First-principles data

Crystal	Space group	System	measured	Theory	Remark	Result
rhombohedral NiCdF₆ (nickel cadmium fluoride)	R3̄, #148	-	-	PBEsol	doubtful	directionally averaged hole effective mass (harmonic mean) 4.181 m₀
hexagonal SiO₂	P6₃22, #182	uniaxial ε_[0001] = -2.4%, ε_⊥ = 0	SiO2 (amorphous): electron mass = 0.5 m_e (film, tunnelling effective mass, thermally grown thin oxide, Fowler-Nordheim tunnelling)	HSE06	-	electron band mass 0.58 m₀
orthorhombic Cr₂PtB₂ (chromium platinum boride)	Immm, #71	-	-	MACE-MPA-0 (machine-learned potential)	not the ground state	mean atomic volume 10.2 Å³ per atom
Cs2NbBr6	C2/m	on the lattice of Tl2NbBr6	-	r2SCAN	-	average DOS within approximately ±0.2 eV of the Fermi level 1.067 states/eV per atom